First-principles data

| crystal | space group | case | functional | lattice thermal conductivity within one 100 nm grain (a) [W/(m K)] | lattice thermal conductivity within one 100 nm grain (b) [W/(m K)] | lattice thermal conductivity within one 100 nm grain (c) [W/(m K)] |
|---|---|---|---|---|---|---|
| MgNiSiO4 | Pnma | at 300 K | r2SCAN+U | 4.1 | 8.5 | 8.7 |